DFT results

At the DFT (PBEsol) level, CoCuLuP2 (I-4m2) shows a formation energy of -0.85 eV/atom.
According to OFR2, Fe6Si (R-3m) (remark: doubtful: it includes the strain energy of another functional's geometry) has a formation energy of -0.17 eV/atom.
According to DFT-LDA, MgPd2Ga (Fm-3m) has a formation energy of -0.73 eV/atom.
At the RPA@r²SCAN level, C3Nb5Ti (R3) shows a formation energy of -0.60 eV/atom.